DFT results

cubic Ta$_6$MnGa [Pm$\bar{3}$] / r2SCAN / DOS at the Fermi level (SOC included): 0.63 per eV per atom
orthorhombic Ba$_3$Sr$_4$Sn$_4$ [Immm] / HSE06 / computed E$_{gap}$: 0.38 eV
B<sub>2</sub>CuTi<sub>2</sub> [No. 65] / r2SCAN / formation energy from the elements: -0.71 eV atom⁻¹
rhombohedral MnNi$_3$ [R$\bar{3}$m] / r2SCAN / Mn 3d orbital occupancy per atom: 5.7 / occupied Mn 3d band centre relative to E$_F$: -2.47 eV / Ni 3d orbital occupancy per atom: 8.8 / occupied Ni 3d band centre relative to E$_F$: -2.14 eV
Au4InSn2Sb [I4/mmm] / r2SCAN / bulk modulus K: 83 GPa
CaNiO(AsO4) [P212121] / r2SCAN+U / local magnetic moment on Ni: 1.08 Bohr magnetons
monoclinic NaGeSbO$_5$ [C2/c] / r2SCAN with spin–orbit coupling / spin-splitting energy ΔE (VB): 0.00 meV / spin-splitting parameter α of the valence band: 0.00 eV Å / SOC-induced conduction-band spin splitting: 0.00 meV / spin-splitting strength α in the conduction band: 0.00 eV Å
monoclinic AuAs$_2$ [C2/c] / HSE06 / computed E$_{gap}$: 0.00 eV
monoclinic Cu$_2$CdI$_2$Br$_2$ [P2] / r2SCAN+rVV10 / main component V$_{zz}$ of the EFG tensor at Br: -18.5 ×10²¹ V/m² / η$_Q$(Br): 0.52 / magnitude of C$_Q$(Br): 138 MHz / highest zero-field quadrupole resonance frequency of the Br nuclei: 72.0 MHz
monoclinic Ag$_2$AmBr$_8$ [C2/m] / r2SCAN+rVV10 shifted to the HSE06 gap / long-wavelength refractive index: 2.42 / optical dielectric constant: 5.87 / refractive index n (λ = 589 nm): 2.22 / double refraction at long wavelengths: 0.397 / birefringence (λ = 589 nm): 0.612 / threshold energy for direct absorption of 1 per micrometer: 0.98 eV
orthorhombic Au$_3$Sb [Pnma] / r2SCAN / absorption cross section per particle volume (C$_{abs}$/V) for a small sphere immersed in water, 400 to 700 nm: 14 μm²/μm³ / absorption cross section per particle volume (C$_{abs}$/V) for a small sphere immersed in water, 700 to 1350 nm: 2.8 μm²/μm³
orthorhombic V$_{12}$CuGe$_3$ [Pmmm] / r2SCAN / average QTAIM atomic volume of V: 11.8 Å3 / average QTAIM atomic volume of Cu: 16.0 Å3 / average QTAIM atomic volume of Ge: 18.3 Å3
tetragonal V$_3$W$_2$Ru [P4/mmm] / r2SCAN / average QTAIM atomic volume of V: 9.8 Å3 / average QTAIM atomic volume of W: 18.4 Å3 / average QTAIM atomic volume of Ru: 18.3 Å3
tetragonal Y$_{12}$Al$_7$P [I4/mcm] / r2SCAN / closest Al–Al contact distance: 2.75 Å / shortest Y–P distance: 2.97 Å / shortest Y–Al distance: 3.00 Å
orthorhombic Rb$_2$ScSe$_3$ [Cmcm] / r2SCAN+rVV10 / reflectance dip wavelength: 450 nm / R$_{min}$ at the reflectivity dip: 13 %
orthorhombic Ni$_3$OF$_5$ [Amm2] / r2SCAN+U / shortest Ni–O distance: 1.91 Å / shortest Ni–F distance: 1.98 Å
tetragonal Ac$_2$Be$_2$SiO$_7$ [P$\bar{4}$2$_1$m] / r2SCAN / average QTAIM atomic volume of Be: 1.5 Å3 / average QTAIM atomic volume of Ac: 20.7 Å3 / average QTAIM atomic volume of Si: 2.9 Å3 / average QTAIM atomic volume of O: 14.9 Å3
orthorhombic RbEuZrF$_7$ [Cmcm] / r2SCAN shifted to the HSE06 gap / long-wavelength refractive index: 1.56 / optical dielectric constant: 2.42 / refractive index n (λ = 589 nm): 1.69 / double refraction at long wavelengths: 0.128 / birefringence (λ = 589 nm): 0.320 / threshold energy for direct absorption of 1 per micrometer: 2.53 eV
tetragonal Zr$_4$CuAg [P4/mmm] / r2SCAN / Zr 4d orbital occupancy per atom: 3.1 / occupied Zr 4d band centre relative to E$_F$: -1.64 eV / Cu 3d orbital occupancy per atom: 9.7 / occupied Cu 3d band centre relative to E$_F$: -3.47 eV / Ag 4d orbital occupancy per atom: 9.7 / occupied Ag 4d band centre relative to E$_F$: -5.45 eV
triclinic C$_8$H$_6$BrCl$_3$O [P$\bar{1}$] / r2SCAN+rVV10 / energy separation between the two highest valence bands: 0.01 eV
rhombohedral Li$_4$Sc$_3$GaS$_8$ [R$\bar{3}$m] / r2SCAN shifted to the HSE06 gap / long-wavelength refractive index: 2.53 / optical dielectric constant: 6.42 / refractive index n (λ = 589 nm): 2.70 / double refraction at long wavelengths: 0.181 / birefringence (λ = 589 nm): 0.231 / threshold energy for direct absorption of 1 per micrometer: 1.77 eV
Ba2Pd4AgGe3 [P-4m2] / r2SCAN / main component V$_{zz}$ of the EFG tensor at Ba: -2.45 ×10²¹ V/m² / η$_Q$(Ba): 0.76 / magnitude of C$_Q$(Ba): 14.0 MHz / highest zero-field quadrupole resonance frequency of the Ba nuclei: 7.62 MHz / main component V$_{zz}$ of the EFG tensor at Ag: 5.89 ×10²¹ V/m² / η$_Q$(Ag): 0.00
LiAcNI [R3m] / r2SCAN+rVV10 / shortest Li–N distance: 1.88 Å / shortest Ac–N distance: 2.46 Å / shortest Li–I distance: 2.77 Å
monoclinic Na$_3$Yb$_2$CrO$_6$ [C2/m] / HSE06 / computed lowest direct bandgap: 4.49 eV